Simulation summary

Ge2Sn (P3m1), -2.25% biaxial strain in the (0001) plane, other dimensions held
functional: PET-MAD-S 1.6 (machine-learned potential)
elastic strain energy: 10.62 meV atom⁻¹
mean in-plane stress σ_∥ (positive = tensile): -2.918 GPa

GeO2 (C2221), under biaxial strain of +1% in the (001) plane
functional: PBEsol
elastic strain energy: 0.275 meV atom⁻¹
mean in-plane stress σ_∥ (positive = tensile): 0.600 GPa

In2GaAl3P6 (Cm), ε = +2% along [010], all other strain components zero
functional: PET-OMat-S (machine-learned potential)
elastic strain energy: 3.569 meV atom⁻¹
uniaxial tensile stress (negative in compression): 2.509 GPa

gray antimony (Sb), under biaxial strain of +0.5% in the (0001) plane
functional: PBEsol
elastic strain energy: 0.478 meV atom⁻¹
mean in-plane stress σ_∥ (positive = tensile): 0.502 GPa

LaCuS2 (P21/c), ε_[010] = +1%, uniaxial
functional: SevenNet-0 (machine-learned potential)
elastic strain energy: 0.477 meV atom⁻¹
uniaxial tensile stress (negative in compression): 0.723 GPa

soda niter (NaNO3), under biaxial strain of -3% in the (0001) plane, other dimensions fixed
functional: PBE
elastic strain energy: 7.609 meV atom⁻¹
mean in-plane stress σ_∥ (positive = tensile): -2.777 GPa

VSiC2 (P3m1), +0.8% biaxial strain in the (0001) plane
functional: PET-OMAD-S (machine-learned potential)
elastic strain energy: 1.739 meV atom⁻¹
mean in-plane stress σ_∥ (positive = tensile): 3.202 GPa

kesterite-type Cu2ZnGeSe4, under biaxial strain of -1.5% in the (100) plane
functional: LDA
elastic strain energy: 2.665 meV atom⁻¹
mean in-plane stress σ_∥ (positive = tensile): -1.385 GPa

CsRbFe4As4 (Cmmm), -3.6% biaxial strain in the (100) plane
functional: PET-OMat-S (machine-learned potential)
elastic strain energy: 15.16 meV atom⁻¹
mean in-plane stress σ_∥ (positive = tensile): -3.380 GPa

PdAuPb4 (I422), under biaxial strain of +2.4% in the (001) plane
functional: r2SCAN
remark: doubtful
elastic strain energy: 6.621 meV atom⁻¹

Ta (Im-3m), +3% biaxial strain in the (110) plane
functional: PET-OMat-S (machine-learned potential)
elastic strain energy: 17.61 meV atom⁻¹
mean in-plane stress σ_∥ (positive = tensile): 5.455 GPa

Sr2ZrSnO6 (I4/m), under biaxial strain of +2.25% in the (001) plane, other dimensions fixed
functional: PET-MAD-S 1.6 (machine-learned potential)
elastic strain energy: 13.98 meV atom⁻¹
mean in-plane stress σ_∥ (positive = tensile): 6.992 GPa